Task: estimate the LAK on r2SCAN geometries result for an O atom (bonded to 2 In and 1 Ga; 3.96 Å from the defect) at interstitial H (charge +1; as a hydroxyl; nearest metals Ga at 2.4 Å, Ga at 2.6 Å, In at 2.7 Å, In at 2.8 Å and In at 2.8 Å) in amorphous InGaZnO<sub>4</sub> (remark: such values missed their lab check; a learned potential made the glass).
Answer: nuclear quadrupole coupling constant C_Q of ¹⁷O 5.36 MHz

Task: estimate the scalar-relativistic PBE0 result for the O–Mo pair (neutral atoms, isolated) (head-on impact, CM-frame energies, lowest electronic state obtained) (remark: not checked against measurements).
Answer: classical turning point at 1 eV 1.300 Å, classical turning point at 3 eV 1.260 Å, classical turning point at 10 eV 1.164 Å, classical turning point at 30 eV 1.020 Å, classical turning point at 100 eV 0.826 Å and classical turning point at 300 eV 0.643 Å

Q: What does RPBE//rev-vdW-DF2 give for the elementary step COH* → CO* + H* at the N/Ti-terminated (100) surface of TiN (remark: not checked against measurements)?
A: The reaction energy with each species adsorbed separately is -1.05 eV.

Q: What does ωB97X-D3(BJ) give for gaseous AlMe2(iPr) (name: isopropyldimethylaluminium)?
A: The zero-point energy is 4.469 eV.